DFT results

Within r2SCAN+rVV10, a single Ir adatom at a B-type step on Ir(111) with Ti in every other edge site (remark: this method missed its lab check on barriers; the adatom is metastable, as it's lower once it enters or rearranges the surface; the added element's arrangement is assumed) is found to have a push-out barrier for step descent, from the upper edge of 0.197 eV and an Ehrlich-Schwoebel (ES) barrier, exchange mechanism, as descent saddle minus terrace saddle of -0.665 eV. an adsorbed Fe monomer at a type-B step (triangular microfacet) on Hf(0001) was studied in r2SCAN+rVV10 (remark: this method missed its lab check on barriers; the adatom is metastable, as it's lower once it enters or rearranges the surface; the program warned about an electronic state; functionals disagree on its spin; the slab's magnetism may be an artefact), where its push-out barrier for step descent, from the upper edge equals 0.349 eV and its Ehrlich-Schwoebel (ES) barrier, exchange mechanism, as descent saddle minus terrace saddle equals 0.304 eV.